r2SCAN on HSE06 geometries run on monoclinic HfO2 in P21/c, Ba on Hf's site next to N on O's site, charge +2, spin 1/2, on the O site with 3 Hf at a mean 2.08 Å, about C1 symmetry, nucleus: O with 1 N at 1.34 Å, 2 Hf at 2.11 to 2.53 Å and 1 Ba at 2.46 Å, 1.34 Å from the atom with the most spin (remark: in a test radical the isotropic part was over 25% off the all-electron value) finished: isotropic ¹⁷O hyperfine coupling a = -22.7 MHz, axial ¹⁷O hyperfine coupling b (A∥ = a + 2b) = -26.1 MHz
r2SCAN on HSE06 geometries run on monoclinic ZrO2 in P21/c, Si on Zr's site next to interstitial O, charge -1, spin 1/2, about C1 symmetry, nucleus: O with 3 Zr at 2.09 to 2.15 Å, 2.66 Å from the atom with the most spin (remark: this charge is never the stable one; in a test radical the isotropic part was over 25% off the all-electron value) finished: isotropic ¹⁷O hyperfine coupling a = -7.50 MHz, axial ¹⁷O hyperfine coupling b (A∥ = a + 2b) = -2.78 MHz